DFT results

MoP (P6̄m2), interstitial W atom by DFT (r2SCAN) (remark: not checked against measurements; it pushes an atom of Mo off its site) => solution energy of W relative to bulk W 8.09 eV
hydroxylated α-Al2O3(0001), with 15.3 bridging OH per nm², O atom (in C3H8AlO2; bonded to C and Al; accepting an H bond from O) of the adsorbed product of the step O-AlMe(OiPr)* + H2O → O-Al(OH)(OiPr)* + CH4 (earlier: AlMe2(OiPr) monomer binds at O-H and loses Me as CH4), coverage 0.73 per nm² by r²SCAN ΔSCF on r²SCAN+rVV10 geometries (remark: not checked against measurements; the product may have lower forms) => final-state (screening) part of the O 1s shift (relative to O bonded to C and Al in gaseous AlMe2(OiPr)) -0.85 eV